Relaxed structures from a DFT study of interstitial H in amorphous SnO2

They can include metastable forms and reference structures, such as a clean host or a free molecule. Learned potentials proposed many of the starting structures, and made any amorphous part.

A periodic cell (HO104Sn52, charge +1), relaxed in r2SCAN:
157
Lattice="12.6788 0 0 0 12.6788 0 0 0 12.6788" pbc="T T T"
O 7.348 0.401 0.041
O 10.489 7.845 0.249
O 8.71 4.738 0.366
Sn 2.229 1.496 0.491
O 1.02 10.629 0.465
O 10.851 2.719 0.747
Sn 4.111 4.051 0.796
Sn 1.87 9.001 1.221
O 0.207 7.883 1.395
O 9.082 11.703 1.415
O 11.6 5.726 1.463
O 6.641 6.698 1.511
O 8.185 9.039 1.486
O 6.116 10.885 1.524
Sn 10.112 4.42 1.637
O 3.747 9.734 1.566
Sn 4.17 11.674 1.572
O 12.192 12.538 1.643
O 0.818 2.635 1.652
Sn 0.82 4.659 1.667
Sn 6.143 8.847 1.672
O 3.561 2.409 1.81
O 2.368 0.001 1.887
O 5.412 0.556 1.911
O 2.772 5.021 2.018
Sn 7.317 12.544 2.071
O 5.68 3.86 2.219
Sn 11.738 1.744 2.37
O 2.655 7.808 2.818
Sn 9.357 10.097 2.836
O 11.497 3.702 3.043
O 8.618 4.339 2.959
Sn 6.808 5.351 3.034
O 7.231 1.69 3.137
Sn 5.164 2.119 3.121
Sn 12.053 7.343 3.13
O 1.553 10.081 3.144
Sn 0.935 11.93 3.091
O 10.305 8.329 3.189
O 9.951 1.391 3.295
O 0.673 5.696 3.453
O 5.474 8.837 3.585
O 4.143 11.305 3.638
O 5.062 6.002 3.791
Sn 2.975 6.081 3.805
O 10.805 11.128 3.805
O 8.005 11.653 3.791
O 12.621 0.782 3.914
Sn 3.409 9.375 3.944
Sn 8.57 2.742 4.259
O 10.767 6.168 4.293
O 7.533 6.788 4.283
O 8.462 9.282 4.525
O 0.15 8.304 4.649
O 4.569 1.419 4.792
Sn 11.879 4.609 4.943
O 1.97 12.496 4.927
Sn 10.086 12.643 4.85
O 2.906 4.573 5.008
Sn 9.334 7.464 4.962
O 7.134 3.972 5.061
Sn 5.683 7.434 5.135
O 3.617 7.654 5.195
O 0.372 3.053 5.398
O 10.101 3.684 5.384
Sn 3.949 12.296 5.41
Sn 7.438 10.674 5.534
O 8.835 1.374 5.697
Sn 0.724 1.133 5.836
O 3.383 10.242 5.863
O 5.91 11.827 6.068
O 11.364 0.88 6.151
O 6.485 9.013 6.23
O 0.336 5.487 6.33
O 9.145 11.461 6.321
Sn 12.308 8.973 6.384
O 12.608 10.919 6.445
O 2.449 2.188 6.516
Sn 1.799 4.14 6.608
O 5.883 6.112 6.63
O 8.871 6.241 6.639
O 10.337 8.379 6.569
H 2.911 6.417 6.766
Sn 7.405 4.807 6.911
Sn 10.216 2.436 6.96
O 1.41 8.142 7.156
O 3.953 0.1 7.452
O 2.946 5.759 7.489
Sn 3.06 9.282 7.614
O 4.607 7.974 7.703
O 0.866 0.595 7.815
O 8.45 3.291 7.803
O 11.502 3.628 7.86
O 7.438 0.694 8.037
Sn 5.806 12.278 8.125
O 7.353 10.744 8.176
Sn 9.551 7.331 8.336
Sn 6.29 9.008 8.283
Sn 9.039 11.967 8.313
Sn 2.771 1.585 8.426
Sn 0.199 11.477 8.363
O 10.016 1.142 8.48
O 6.053 4.605 8.522
Sn 4.675 6.103 8.507
O 11.531 6.766 8.469
O 12.388 9.296 8.544
O 7.596 7.657 8.646
O 4.755 10.369 8.591
O 2.15 10.784 8.612
O 1.864 3.398 8.702
O 10.763 11.169 8.849
O 4.537 2.177 9.147
Sn 0.737 7.579 9.075
O 9.358 5.466 9.217
Sn 11.48 4.895 9.337
Sn 8.415 1.944 9.429
O 2.643 8.148 9.485
O 0.767 5.68 9.663
O 3.771 4.904 10.018
O 9.786 8.556 10.025
O 2.438 0.515 10.082
Sn 3.412 11.52 10.09
Sn 5.392 3.614 10.202
O 5.234 7.261 10.202
O 5.337 12.336 10.15
O 8.545 12.639 10.218
Sn 11.357 9.729 10.268
O 0.124 11.215 10.439
O 6.829 2.175 10.508
O 12.528 3.392 10.516
Sn 1.813 4.261 10.573
O 9.666 3.064 10.662
O 12.587 8.157 10.898
O 6.831 4.833 11.085
Sn 8.89 5.118 11.138
Sn 3.773 8.266 11.233
O 10.944 5.522 11.252
O 3.665 10.212 11.452
Sn 11.379 2.217 11.555
O 8.055 7.015 11.566
O 7.973 10.242 11.557
Sn 5.686 0.925 11.701
O 10.709 0.389 11.863
O 10.687 10.539 12.031
Sn 8.973 11.893 12.019
O 0.542 1.05 12.098
O 5.075 2.81 12.104
Sn 6.214 6.475 12.123
Sn 8.966 8.678 12.132
O 2.523 3.273 12.176
O 0.856 5.336 12.422
Sn 12.096 6.843 12.37
O 2.357 7.763 12.436
Sn 12.381 11.852 12.373
O 3.896 0.164 12.468
O 4.474 5.678 12.52
O 5.519 8.359 12.502

A periodic cell (HO104Sn52, charge +1), relaxed in r2SCAN:
157
Lattice="12.6788 0 0 0 12.6788 0 0 0 12.6788" pbc="T T T"
O 8.701 4.788 0.327
O 10.483 7.879 0.27
O 1.078 10.614 0.298
Sn 2.227 1.493 0.524
O 10.815 2.711 0.746
Sn 4.163 4.02 0.883
Sn 1.921 8.999 1.063
O 0.242 7.898 1.326
O 11.6 5.731 1.433
O 6.097 10.917 1.448
O 9.062 11.762 1.387
O 8.177 9.094 1.452
O 3.768 9.774 1.503
Sn 4.166 11.719 1.539
Sn 10.097 4.434 1.611
O 12.207 12.514 1.628
O 0.8 2.624 1.654
Sn 0.808 4.644 1.694
O 6.832 6.692 1.709
Sn 6.14 8.903 1.661
O 3.54 2.41 1.907
O 2.76 5.086 1.907
O 2.339 12.67 1.882
O 5.38 0.561 2.008
Sn 7.281 12.574 2.021
Sn 11.726 1.72 2.359
O 5.676 3.868 2.354
O 2.683 7.865 2.663
Sn 9.325 10.121 2.83
O 11.507 3.712 2.998
O 8.642 4.31 2.955
Sn 12.059 7.383 3.075
O 1.544 10.102 3.069
Sn 0.932 11.941 3.127
O 7.222 1.679 3.168
Sn 5.141 2.117 3.21
Sn 6.833 5.305 3.231
O 10.304 8.348 3.157
O 9.957 1.377 3.302
O 0.706 5.75 3.408
O 5.488 8.91 3.577
O 4.107 11.351 3.61
Sn 3.019 6.174 3.652
O 7.93 11.593 3.728
O 5.08 6.119 3.752
Sn 3.391 9.425 3.849
O 10.779 11.132 3.801
O 12.55 0.737 3.943
Sn 8.588 2.71 4.248
O 10.779 6.172 4.232
O 7.52 6.799 4.399
O 8.481 9.265 4.526
O 3.085 4.509 4.65
O 0.157 8.345 4.588
O 4.54 1.451 4.898
Sn 11.858 4.591 4.886
Sn 9.349 7.451 4.946
O 1.977 12.583 4.942
Sn 10.141 12.646 4.883
O 0.507 3.059 5.135
O 7.163 3.987 5.05
O 3.54 7.712 5.056
Sn 5.621 7.493 5.175
O 10.134 3.648 5.367
Sn 3.945 12.29 5.422
Sn 7.419 10.637 5.499
O 8.858 1.365 5.705
O 3.34 10.263 5.803
Sn 0.737 1.2 5.871
O 5.892 11.789 6.055
O 11.396 0.927 6.185
Sn 1.948 4.233 6.185
O 0.377 5.463 6.195
O 6.47 9.009 6.259
Sn 12.318 8.957 6.347
O 9.11 11.458 6.305
O 12.589 10.913 6.406
O 10.366 8.35 6.539
O 5.851 6.036 6.568
O 8.972 6.15 6.604
O 2.369 2.313 6.721
Sn 7.415 4.838 6.941
Sn 10.206 2.448 6.984
O 1.367 8.07 7.107
O 4.546 7.879 7.436
O 3.989 0.144 7.488
Sn 3.031 9.187 7.486
O 2.975 5.112 7.636
O 0.9 0.575 7.825
O 8.43 3.284 7.785
O 11.575 3.585 7.838
O 7.397 0.643 8.031
Sn 5.821 12.132 8.113
O 7.33 10.645 8.227
Sn 9.617 7.294 8.289
Sn 0.204 11.45 8.327
Sn 8.998 11.928 8.309
Sn 4.548 6.041 8.355
O 11.591 6.723 8.424
Sn 6.233 8.845 8.355
O 9.984 1.127 8.469
O 5.973 4.562 8.519
O 7.672 7.575 8.47
O 12.383 9.277 8.514
O 4.708 10.264 8.517
O 2.126 10.67 8.533
Sn 2.79 1.506 8.566
H 2.494 4.011 8.595
O 10.739 11.145 8.798
O 1.99 3.305 9.138
Sn 0.753 7.567 9.061
O 9.433 5.421 9.167
Sn 11.554 4.862 9.319
Sn 8.385 1.927 9.409
O 2.694 8.031 9.398
O 4.421 2.099 9.666
O 0.81 5.662 9.664
O 5.331 7.468 9.852
O 9.808 8.517 9.995
Sn 3.415 11.33 10.01
O 2.387 0.29 10.081
O 5.321 12.216 10.111
O 3.787 5.087 10.189
Sn 11.346 9.733 10.23
O 8.522 12.646 10.201
Sn 5.384 3.749 10.317
O 0.094 11.22 10.391
O 6.83 2.258 10.479
O 9.665 3.058 10.642
O 12.522 3.431 10.594
Sn 1.806 4.405 10.842
O 12.603 8.166 10.881
O 6.894 4.905 11.063
Sn 8.948 5.118 11.078
O 10.972 5.555 11.225
Sn 3.919 8.13 11.153
O 3.745 10.076 11.405
Sn 5.57 0.992 11.517
O 7.965 10.247 11.507
Sn 11.361 2.206 11.552
O 8.118 7.025 11.555
O 10.696 0.38 11.847
O 10.665 10.538 11.996
Sn 8.908 11.922 12.008
O 0.539 1.062 12.095
Sn 8.988 8.716 12.101
O 5.202 2.877 12.217
O 2.582 3.28 12.285
O 2.461 7.689 12.344
Sn 12.381 11.853 12.339
Sn 12.067 6.88 12.357
O 3.877 0.232 12.479
O 0.856 5.364 12.451
Sn 6.479 6.328 12.455
O 5.625 8.203 12.509
O 7.231 0.4 12.649
O 4.665 5.643 12.63

A periodic cell (HO104Sn52, charge +1), relaxed in HSE06:
157
Lattice="12.6788 0 0 0 12.6788 0 0 0 12.6788" pbc="T T T"
O 8.728 4.751 0.323
O 10.493 7.904 0.27
O 1.043 10.596 0.308
Sn 2.233 1.504 0.526
O 10.836 2.697 0.756
Sn 4.173 4.002 0.878
Sn 1.9 9 1.074
O 0.235 7.878 1.344
O 11.595 5.706 1.421
O 6.075 10.904 1.41
O 9.045 11.746 1.39
O 8.173 9.086 1.47
O 3.728 9.79 1.5
Sn 4.163 11.715 1.527
Sn 10.109 4.409 1.609
Sn 6.153 8.905 1.64
O 12.239 12.532 1.635
O 0.806 2.646 1.663
Sn 0.825 4.66 1.682
O 6.83 6.659 1.685
O 3.567 2.396 1.892
O 2.776 5.07 1.918
O 2.352 12.675 1.868
O 5.392 0.534 2.016
Sn 7.275 12.538 2.016
Sn 11.745 1.72 2.371
O 5.688 3.846 2.352
O 2.664 7.87 2.675
O 8.646 4.285 2.942
Sn 9.296 10.103 2.866
O 11.492 3.697 3.004
Sn 12.051 7.38 3.09
O 1.543 10.117 3.087
Sn 0.967 11.959 3.124
O 7.241 1.65 3.168
Sn 5.169 2.095 3.196
Sn 6.851 5.294 3.206
O 10.298 8.346 3.178
O 9.982 1.379 3.323
O 0.686 5.744 3.39
O 5.479 8.877 3.526
Sn 3.051 6.182 3.635
O 4.104 11.339 3.605
O 5.101 6.091 3.747
O 7.852 11.507 3.7
Sn 3.396 9.424 3.837
O 10.721 11.153 3.806
O 12.561 0.723 3.95
Sn 8.598 2.703 4.243
O 10.779 6.168 4.239
O 7.538 6.789 4.376
O 0.125 8.343 4.603
O 8.504 9.253 4.59
O 3.062 4.554 4.666
O 4.544 1.432 4.865
Sn 11.861 4.579 4.864
O 1.99 12.6 4.94
Sn 10.171 12.669 4.906
O 7.184 3.988 5.044
Sn 9.356 7.436 4.965
O 3.581 7.714 5.027
O 0.513 3.059 5.135
Sn 5.645 7.483 5.138
O 10.142 3.651 5.374
Sn 3.951 12.28 5.412
Sn 7.425 10.636 5.522
O 8.875 1.378 5.701
O 3.329 10.255 5.794
Sn 0.748 1.209 5.871
O 5.894 11.789 6.047
O 11.408 0.96 6.187
Sn 1.937 4.253 6.19
O 0.35 5.438 6.193
O 6.428 9.017 6.232
O 9.1 11.491 6.303
Sn 12.311 8.945 6.363
O 12.572 10.891 6.429
O 5.867 6.069 6.57
O 8.936 6.166 6.627
O 10.382 8.314 6.56
O 2.35 2.337 6.73
Sn 7.402 4.835 6.928
Sn 10.197 2.467 6.993
O 1.352 8.077 7.126
O 3.993 0.144 7.466
O 4.517 7.883 7.455
Sn 3.014 9.19 7.479
O 2.976 5.114 7.636
O 0.913 0.554 7.803
O 8.418 3.291 7.792
O 11.54 3.584 7.891
O 7.403 0.638 8.049
Sn 5.822 12.15 8.093
O 7.32 10.656 8.187
Sn 9.609 7.293 8.311
Sn 6.209 8.853 8.32
Sn 0.208 11.445 8.329
Sn 8.996 11.929 8.312
Sn 4.538 6.046 8.356
O 9.965 1.128 8.451
Sn 2.805 1.521 8.544
O 5.981 4.601 8.519
O 11.581 6.726 8.458
O 7.686 7.655 8.489
O 12.385 9.277 8.536
O 4.712 10.279 8.502
O 2.13 10.672 8.525
H 2.478 3.998 8.617
O 10.73 11.138 8.795
Sn 0.741 7.573 9.085
O 1.982 3.302 9.159
O 9.427 5.435 9.195
Sn 11.549 4.875 9.345
Sn 8.387 1.921 9.412
O 2.668 8.055 9.409
O 4.447 2.135 9.55
O 0.806 5.665 9.676
O 5.303 7.487 9.846
O 9.823 8.516 10.019
Sn 3.434 11.347 9.968
O 2.423 0.304 10.05
O 5.319 12.252 10.088
O 3.789 5.072 10.18
Sn 11.349 9.744 10.238
O 8.552 12.643 10.21
Sn 5.382 3.739 10.29
O 0.083 11.239 10.382
O 6.825 2.245 10.47
O 9.66 3.046 10.648
O 12.511 3.445 10.626
Sn 1.806 4.411 10.848
O 12.588 8.162 10.895
O 6.888 4.89 11.075
Sn 8.939 5.105 11.09
Sn 3.905 8.171 11.137
O 10.962 5.56 11.235
O 3.761 10.109 11.367
Sn 5.599 0.976 11.532
O 7.996 10.242 11.534
Sn 11.356 2.213 11.561
O 8.116 7.005 11.584
O 10.71 0.392 11.863
O 10.687 10.566 11.989
Sn 8.933 11.917 12.017
O 0.558 1.059 12.106
Sn 8.991 8.696 12.092
O 5.166 2.856 12.172
O 2.569 3.293 12.298
O 2.476 7.729 12.347
Sn 12.39 11.864 12.342
Sn 6.454 6.325 12.441
Sn 12.054 6.878 12.367
O 3.898 0.246 12.488
O 0.865 5.386 12.454
O 5.608 8.191 12.516
O 7.236 0.383 12.648
O 4.663 5.615 12.632

A periodic cell (HO104Sn52, charge +1), relaxed in r2SCAN:
157
Lattice="12.6788 0 0 0 12.6788 0 0 0 12.6788" pbc="T T T"
O 10.524 7.878 0.243
O 8.699 4.762 0.345
O 1.061 10.588 0.327
Sn 2.233 1.495 0.493
O 10.824 2.718 0.746
Sn 4.133 4.042 0.85
Sn 1.916 8.978 1.109
O 0.249 7.873 1.349
O 11.591 5.739 1.447
O 9.071 11.744 1.379
O 8.193 9.071 1.451
O 3.767 9.751 1.522
O 6.112 10.896 1.492
Sn 4.175 11.701 1.54
O 0.813 2.634 1.614
Sn 10.106 4.432 1.63
O 12.206 12.509 1.64
Sn 0.813 4.658 1.666
O 6.757 6.691 1.707
Sn 6.152 8.877 1.686
O 3.548 2.405 1.861
O 2.354 12.661 1.859
O 5.391 0.55 1.982
O 2.765 5.058 1.971
Sn 7.298 12.579 2.014
O 5.65 3.888 2.337
Sn 11.749 1.738 2.35
O 2.679 7.819 2.72
Sn 9.355 10.12 2.805
O 11.539 3.717 3.018
O 8.638 4.345 2.965
O 7.241 1.706 3.119
Sn 12.061 7.373 3.093
O 1.533 10.085 3.091
Sn 0.956 11.947 3.115
Sn 5.15 2.117 3.168
Sn 6.797 5.304 3.24
O 10.318 8.347 3.157
O 9.973 1.381 3.286
O 0.682 5.74 3.424
O 5.483 8.89 3.607
O 4.103 11.337 3.615
O 7.99 11.647 3.746
Sn 2.973 6.109 3.769
O 5.044 6.076 3.837
O 10.802 11.125 3.812
O 12.67 0.828 3.897
Sn 3.392 9.406 3.864
Sn 8.601 2.73 4.233
O 10.783 6.184 4.274
O 7.497 6.803 4.388
O 8.47 9.268 4.468
O 0.121 8.315 4.664
O 2.926 4.499 4.841
O 4.61 1.42 4.861
Sn 11.915 4.63 4.934
Sn 9.317 7.443 4.939
Sn 10.079 12.64 4.852
O 7.155 3.982 5.044
O 1.984 12.532 4.951
O 3.517 7.723 5.116
Sn 5.604 7.491 5.218
O 10.146 3.664 5.349
O 0.441 3.101 5.399
Sn 3.957 12.298 5.428
Sn 7.426 10.627 5.475
O 8.838 1.375 5.685
Sn 0.756 1.193 5.845
O 3.357 10.259 5.82
O 11.385 0.896 6.116
O 5.899 11.757 6.059
O 0.434 5.551 6.242
O 6.562 8.982 6.276
Sn 12.167 9.059 6.334
O 9.109 11.439 6.301
O 12.591 10.96 6.412
Sn 1.941 4.207 6.547
H 1.479 7.206 6.509
O 2.49 2.224 6.614
O 5.881 6.045 6.6
O 8.945 6.163 6.613
O 10.27 8.391 6.554
Sn 10.238 2.435 6.941
Sn 7.416 4.809 6.938
O 1.344 8.036 7.031
O 4.624 7.928 7.449
O 4.017 0.144 7.501
O 2.869 5.704 7.479
Sn 3.105 9.214 7.517
O 0.873 0.608 7.804
O 8.452 3.273 7.769
O 11.541 3.635 7.808
O 7.423 0.64 8.016
Sn 5.843 12.139 8.115
Sn 9.588 7.277 8.307
O 7.348 10.651 8.266
Sn 0.234 11.489 8.339
Sn 9.021 11.928 8.299
O 10.01 1.124 8.441
Sn 4.56 6.045 8.355
O 11.569 6.725 8.433
Sn 6.271 8.863 8.376
Sn 2.772 1.553 8.54
O 5.947 4.511 8.489
O 12.435 9.25 8.463
O 4.729 10.276 8.546
O 2.14 10.686 8.501
O 7.652 7.546 8.566
O 1.91 3.33 8.844
O 10.766 11.118 8.763
Sn 0.735 7.536 9.096
O 9.41 5.412 9.187
Sn 11.522 4.848 9.331
Sn 8.409 1.93 9.39
O 2.651 8.106 9.361
O 0.769 5.654 9.694
O 4.348 2.106 9.765
O 5.288 7.456 9.88
O 2.344 0.289 10.029
O 9.813 8.524 9.984
Sn 3.428 11.371 10.007
O 3.787 5.038 10.115
O 5.336 12.236 10.111
Sn 11.36 9.726 10.209
O 8.557 12.649 10.186
Sn 5.391 3.742 10.312
O 6.825 2.244 10.435
O 0.107 11.199 10.386
O 12.519 3.382 10.538
O 9.669 3.049 10.643
Sn 1.854 4.263 10.617
O 12.596 8.165 10.878
O 6.885 4.921 11.049
Sn 8.939 5.109 11.105
O 10.964 5.53 11.236
Sn 3.899 8.159 11.167
O 3.733 10.105 11.4
Sn 5.566 1.01 11.521
O 7.974 10.237 11.51
Sn 11.37 2.197 11.556
O 8.123 7.02 11.59
O 10.7 0.373 11.861
O 10.671 10.533 11.975
Sn 8.914 11.917 11.995
O 0.54 1.038 12.088
Sn 9.009 8.712 12.105
O 5.245 2.899 12.235
O 2.588 3.268 12.205
O 2.433 7.712 12.339
O 0.86 5.325 12.418
Sn 6.44 6.352 12.428
Sn 12.101 6.842 12.354
Sn 12.381 11.835 12.353
O 3.881 0.216 12.46
O 5.611 8.228 12.515
O 7.24 0.389 12.639
O 4.625 5.658 12.574

A periodic cell (HO104Sn52, charge +1), relaxed in HSE06:
157
Lattice="12.6788 0 0 0 12.6788 0 0 0 12.6788" pbc="T T T"
O 8.728 4.736 0.341
O 10.531 7.913 0.252
O 1.027 10.579 0.326
Sn 2.237 1.509 0.503
O 10.842 2.707 0.763
Sn 4.151 4.026 0.853
Sn 1.895 8.988 1.106
O 11.581 5.727 1.444
O 0.244 7.867 1.365
O 6.08 10.887 1.442
O 9.047 11.738 1.376
O 8.184 9.074 1.468
O 3.721 9.778 1.513
Sn 4.168 11.705 1.527
O 0.819 2.658 1.633
Sn 10.117 4.413 1.631
O 12.237 12.53 1.647
Sn 0.83 4.678 1.655
O 6.773 6.668 1.695
Sn 6.161 8.885 1.665
O 3.571 2.401 1.861
O 2.361 12.672 1.852
O 5.392 0.525 2.008
O 2.78 5.06 1.958
Sn 7.279 12.549 1.995
O 5.665 3.87 2.347
Sn 11.768 1.74 2.367
O 2.664 7.837 2.718
Sn 9.315 10.111 2.844
O 11.526 3.709 3.025
O 8.643 4.318 2.954
O 7.254 1.675 3.125
Sn 12.05 7.378 3.105
O 1.529 10.106 3.105
Sn 0.985 11.966 3.116
Sn 5.172 2.102 3.165
Sn 6.82 5.296 3.223
O 10.308 8.349 3.178
O 9.999 1.384 3.311
O 0.673 5.745 3.398
O 5.471 8.862 3.554
O 4.096 11.33 3.612
Sn 3.008 6.128 3.725
O 7.892 11.551 3.699
O 5.069 6.063 3.82
Sn 3.394 9.412 3.848
O 10.74 11.148 3.814
O 12.656 0.8 3.919
Sn 8.611 2.719 4.228
O 10.789 6.184 4.285
O 7.516 6.793 4.376
O 8.496 9.257 4.541
O 0.088 8.319 4.675
O 4.595 1.414 4.841
O 2.937 4.53 4.791
Sn 11.917 4.618 4.909
Sn 10.134 12.67 4.884
O 7.181 3.984 5.041
Sn 9.327 7.431 4.959
O 1.998 12.564 4.951
O 3.553 7.722 5.08
Sn 5.622 7.48 5.182
O 0.464 3.099 5.357
O 10.16 3.664 5.355
Sn 3.961 12.292 5.419
Sn 7.428 10.635 5.489
O 8.864 1.387 5.684
O 3.338 10.248 5.809
Sn 0.772 1.209 5.858
O 11.405 0.934 6.14
O 5.898 11.766 6.05
O 0.435 5.53 6.215
O 6.499 9.003 6.241
O 9.097 11.479 6.293
Sn 12.165 9.041 6.356
O 12.569 10.937 6.431
Sn 1.959 4.224 6.469
H 1.424 7.179 6.521
O 5.897 6.069 6.6
O 8.921 6.172 6.633
O 10.289 8.355 6.577
O 2.472 2.265 6.654
Sn 7.408 4.809 6.927
Sn 10.229 2.461 6.957
O 1.327 8.014 7.039
O 4.021 0.154 7.487
O 2.893 5.638 7.479
O 4.595 7.916 7.458
Sn 3.088 9.197 7.498
O 0.899 0.579 7.788
O 8.441 3.282 7.775
O 11.521 3.637 7.849
O 7.423 0.637 8.034
Sn 5.842 12.152 8.094
O 7.336 10.66 8.219
Sn 9.586 7.272 8.327
Sn 6.25 8.868 8.33
Sn 0.24 11.48 8.336
Sn 9.017 11.932 8.298
O 9.989 1.129 8.427
Sn 4.557 6.043 8.36
O 5.953 4.536 8.491
O 11.568 6.721 8.46
O 12.434 9.243 8.48
O 4.726 10.277 8.513
O 2.138 10.663 8.485
Sn 2.784 1.56 8.56
O 7.667 7.618 8.565
O 10.753 11.109 8.752
O 1.893 3.274 8.944
Sn 0.721 7.54 9.131
O 9.412 5.423 9.209
Sn 8.41 1.927 9.394
Sn 11.528 4.856 9.357
O 2.631 8.102 9.357
O 4.386 2.099 9.746
O 0.777 5.652 9.703
O 5.267 7.466 9.868
O 2.378 0.264 10.01
O 9.829 8.52 10.002
Sn 3.448 11.354 9.954
O 3.797 5.026 10.113
O 5.335 12.238 10.082
Sn 11.356 9.741 10.212
O 8.585 12.646 10.189
Sn 5.4 3.743 10.307
O 6.835 2.247 10.437
O 0.089 11.219 10.37
O 9.661 3.042 10.65
O 12.49 3.413 10.591
Sn 1.855 4.268 10.64
O 12.58 8.168 10.894
O 6.89 4.921 11.059
Sn 8.939 5.103 11.114
O 10.953 5.555 11.24
Sn 3.895 8.174 11.154
O 3.747 10.11 11.355
Sn 5.559 1.008 11.495
O 8.001 10.233 11.528
Sn 11.355 2.204 11.57
O 8.128 7.009 11.62
O 10.705 0.385 11.878
O 10.687 10.562 11.963
Sn 8.919 11.919 12.001
O 0.553 1.042 12.102
Sn 9.014 8.702 12.1
O 5.231 2.89 12.212
O 2.58 3.285 12.233
O 2.445 7.744 12.337
O 0.856 5.354 12.428
Sn 6.436 6.347 12.431
Sn 12.082 6.848 12.37
Sn 12.383 11.851 12.353
O 3.893 0.244 12.475
O 5.598 8.21 12.524
O 7.22 0.371 12.623
O 4.641 5.632 12.583

A periodic cell (HO104Sn52, charge -1), relaxed in r2SCAN:
157
Lattice="12.6788 0 0 0 12.6788 0 0 0 12.6788" pbc="T T T"
O 10.533 7.768 0.243
O 8.747 4.833 0.361
O 0.96 10.577 0.419
Sn 2.221 1.485 0.519
O 10.794 2.691 0.751
Sn 4.126 4.03 0.869
Sn 1.873 9.002 1.193
O 11.643 5.687 1.422
O 0.234 7.854 1.36
O 8.222 9.097 1.432
O 9.066 11.739 1.361
O 6.107 10.882 1.485
Sn 4.166 11.704 1.547
O 0.795 2.628 1.648
Sn 10.12 4.429 1.637
O 6.716 6.723 1.555
O 3.723 9.77 1.556
O 12.184 12.528 1.629
Sn 0.849 4.649 1.673
Sn 6.172 8.85 1.7
O 3.543 2.4 1.898
O 2.326 12.652 1.874
O 5.391 0.547 1.993
O 2.776 5.045 2.036
Sn 7.287 12.554 2.026
O 5.661 3.886 2.327
Sn 11.725 1.729 2.362
O 2.666 7.829 2.777
Sn 9.396 10.134 2.809
O 8.613 4.332 2.938
O 11.481 3.685 3.035
O 7.24 1.691 3.125
Sn 6.8 5.373 3.111
Sn 12.052 7.328 3.081
O 10.334 8.339 3.102
O 1.536 10.095 3.131
Sn 0.913 11.937 3.123
Sn 5.165 2.122 3.178
O 9.948 1.374 3.295
O 0.659 5.69 3.447
O 5.506 8.899 3.601
O 4.123 11.359 3.612
O 7.992 11.62 3.739
Sn 2.996 6.14 3.823
O 5.069 6.107 3.817
O 10.839 11.167 3.77
O 12.614 0.799 3.919
Sn 3.428 9.423 3.889
Sn 8.582 2.739 4.236
O 10.753 6.152 4.231
O 7.537 6.808 4.3
O 8.562 9.291 4.469
O 0.161 8.288 4.587
O 4.601 1.44 4.868
O 2.933 4.549 4.904
Sn 11.905 4.608 4.915
Sn 9.336 7.451 4.922
O 1.983 12.56 4.935
Sn 10.095 12.643 4.86
O 7.144 3.962 5.042
O 3.587 7.752 5.152
O 0.447 3.082 5.334
Sn 5.64 7.494 5.264
O 10.122 3.684 5.367
Sn 3.958 12.306 5.426
Sn 7.431 10.583 5.5
O 8.841 1.384 5.692
O 3.381 10.285 5.813
Sn 0.755 1.199 5.861
O 5.919 11.767 6.035
O 11.378 0.907 6.145
O 6.683 8.898 6.222
O 0.32 5.484 6.309
Sn 12.354 8.942 6.335
O 9.119 11.457 6.282
O 12.554 10.9 6.383
O 10.387 8.325 6.509
O 2.446 2.264 6.643
Sn 1.904 4.253 6.579
O 5.866 6.011 6.586
O 8.871 6.211 6.619
Sn 10.218 2.448 6.948
Sn 7.38 4.784 6.914
O 1.417 8.128 7.108
O 4.023 0.213 7.464
H 7.321 8.249 7.464
Sn 3.177 9.172 7.506
O 2.862 5.634 7.608
O 4.687 7.927 7.603
O 0.879 0.551 7.796
O 8.449 3.301 7.785
O 11.513 3.598 7.875
O 7.388 0.708 8.025
Sn 5.832 12.143 8.087
Sn 9.63 7.302 8.263
O 7.407 10.746 8.264
Sn 0.216 11.418 8.305
Sn 9.033 11.986 8.273
Sn 4.557 6.115 8.429
O 11.57 6.706 8.431
O 7.699 7.96 8.363
O 9.995 1.155 8.461
Sn 2.759 1.547 8.549
O 5.957 4.565 8.533
O 12.357 9.239 8.494
O 4.668 10.413 8.531
O 2.095 10.624 8.501
O 10.753 11.158 8.801
O 1.834 3.263 8.91
Sn 0.792 7.527 9
O 9.34 5.49 9.2
Sn 11.521 4.862 9.35
Sn 8.379 1.956 9.399
O 2.691 8.05 9.452
O 4.388 2.064 9.736
O 0.759 5.662 9.721
Sn 6.617 9.315 9.662
Sn 3.427 11.342 9.924
O 2.378 0.281 10.041
O 9.779 8.519 9.982
O 5.386 12.208 10.144
O 3.746 4.926 10.16
Sn 11.351 9.702 10.212
O 8.542 12.667 10.191
Sn 5.38 3.723 10.31
O 5.216 7.116 10.272
O 0.086 11.184 10.41
O 6.834 2.259 10.494
O 9.648 3.072 10.649
O 12.49 3.403 10.59
Sn 1.844 4.249 10.64
O 12.6 8.137 10.838
O 6.879 4.886 11.107
Sn 8.916 5.164 11.127
O 10.956 5.548 11.223
Sn 3.767 8.19 11.216
O 3.622 10.144 11.413
Sn 5.539 1 11.514
O 8.046 7.101 11.517
O 7.986 10.199 11.453
Sn 11.336 2.198 11.557
O 10.691 0.356 11.845
O 10.612 10.488 11.988
Sn 8.899 11.93 11.987
O 0.529 1.043 12.093
O 5.207 2.885 12.238
Sn 6.241 6.48 12.189
Sn 9.054 8.697 12.175
O 2.556 3.25 12.255
Sn 12.169 6.827 12.323
Sn 12.373 11.844 12.341
O 0.903 5.309 12.419
O 2.345 7.734 12.43
O 3.868 0.231 12.496
O 5.528 8.363 12.536
O 7.224 0.368 12.648
O 4.527 5.688 12.659
